Simulation summary

Task: estimate the DFT-r2SCAN result for SnSi (F-43m).
Answer: volume per atom 27.4 Å³/atom

Task: estimate the PET-MAD-S 1.6+D3(BJ) (machine-learned potential) result for In<sub>2</sub>GaAl<sub>3</sub>N<sub>6</sub> (Cm, monoclinic).
Answer: volume per atom 12.0 Å³/atom